Calculated properties

ordered Hf<sub>0.5</sub>Zr<sub>0.5</sub>O<sub>2</sub> (space group Pmma), neutral point defect Li<sub>i</sub>, 24-atom cell; HSE03 (remark: doubtful); net spin magnetisation per cell 0.000 μB; max. atomic spin moment m<sub>s</sub> 0.000 μB